formula; space group; system; method; ionization energy [eV]
tokyoite (Ba2MnV2O9H); -; (0 0 1)-oriented surface, terminated by 2 O, with Ba beneath, from the bulk band edges; r2SCAN+U; 5.32
CaRuO4; Pbcn; (001) surface, ending in O over O and CaRu, from the bulk band edges; r²SCAN; 6.33
GaAlSb2; I-42d; (101) surface, ending in half a plane of Sb over Ga, Sb and Al, from the bulk band edges; r2SCAN+rVV10; 4.72
tetragonal ordered CuIn0.5Ga0.5Se2(1 1 0) slab; No. 82; CuInSe2-terminated, with Se beneath, from the bulk band edges; r²SCAN; 5.05